DFT results

According to r2SCAN+rVV10, ordered Rb0.75K0.25I (No. 13) has a formation energy of -1.71 eV/atom.
At the r2SCAN+U level, ScNiF6 (No. 148) shows a formation energy of -3.03 eV/atom.
According to r²SCAN, AgNa4F5 (No. 71) has a formation energy of -2.58 eV/atom.
According to r²SCAN, Ni5As (No. 12) has a formation energy of -0.06 eV/atom.
According to r²SCAN, MoW4Ta3 (No. 123) has a formation energy of -0.10 eV/atom.
According to r²SCAN, PdRu4Sc5 (No. 123) has a formation energy of -0.68 eV/atom.
According to r²SCAN, Pt3NiFe2 (No. 65) has a formation energy of -0.31 eV/atom.
According to r2SCAN+rVV10, Bi2Au3Cs3 (No. 166) has a formation energy of -0.45 eV/atom.
At the r2SCAN+rVV10 level, SnGeI4 (P2/m) shows a formation energy of -0.41 eV/atom.
According to r²SCAN, GaPtSi (No. 129) has a formation energy of -0.57 eV/atom.
According to r²SCAN, NiYbB4 (No. 55) has a formation energy of -0.52 eV/atom.
According to r2SCAN+rVV10, Rb3Mg2HgCl9 (P-3m1) has a formation energy of -2.01 eV/atom.
At the r²SCAN level, CrPd4Cu (P4/mmm) shows a formation energy of -0.14 eV/atom.
According to r²SCAN, Ti5SnSb2 (I4/mcm) has a formation energy of -0.52 eV/atom.
According to r²SCAN, TiNb14Pt (Cmmm) has a formation energy of -0.10 eV/atom.
At the r²SCAN level, Au3Sm10As8O10 (No. 87) shows a formation energy of -2.45 eV/atom.
According to r2SCAN+rVV10, C28H24N2O4S2 (No. 2) has a formation energy of -0.09 eV/atom.
At the r²SCAN level, TaK3Cl2F6 (No. 164) shows a formation energy of -3.06 eV/atom.
According to r²SCAN, Ni3Fe4 (No. 191) has a formation energy of -0.01 eV/atom.
According to r²SCAN, Hf3Au (Pm-3n) has a formation energy of -0.29 eV/atom.
According to r²SCAN, AcH(CN2) (Cmcm) has a formation energy of -0.88 eV/atom.
At the r²SCAN level, AlZn3Cu4Y2 (No. 115) shows a formation energy of -0.30 eV/atom.
According to r²SCAN, Rh6VMg5 (No. 65) has a formation energy of -0.53 eV/atom.
At the r²SCAN level, Ba2CrH6 (Fm-3m) shows a formation energy of -0.48 eV/atom.
At the r²SCAN level, AuPdSe4 (No. 12) shows a formation energy of -0.14 eV/atom.
According to r²SCAN, CuRh2Ba (No. 166) has a formation energy of -0.13 eV/atom.
According to r²SCAN, Pd9Zr2Ca (No. 123) has a formation energy of -0.77 eV/atom.
At the r²SCAN level, Ga6Pd5Y3 (No. 59) shows a formation energy of -0.85 eV/atom.
According to r²SCAN, PuZnBaO5 (No. 15) has a formation energy of -2.58 eV/atom.
At the r²SCAN level, KZn(HSO4)(SO4)·2H2O (P1) shows a formation energy of -1.45 eV/atom.
At the r2SCAN+rVV10 level, C6H11BrN2O (No. 2) shows a formation energy of -0.31 eV/atom.
At the r2SCAN+rVV10 level, BiTlNaRb (No. 160) shows a formation energy of -0.36 eV/atom.